According to rev-vdW-DF2, the surface step HCl_ads → Cl_ads + H_ads on NbSi₂(101̄2) (Si-terminated) with 13.7 F per nm² preadsorbed (1.53 nm² cell) (remark: the surface itself rearranges; the layer rearranges into a higher form than its reference, and a lower one may exist; may include a further rebuilding of the surface) has a Cl-H distance in the transition state (breaking bond) of 1.44 Å, a magnitude of the transition state's imaginary frequency (rigid slab) of 107 cm-1, a net Bader charge on the adsorbate in the transition state of -0.13 e and a zero-point correction to the forward barrier of -0.05 eV.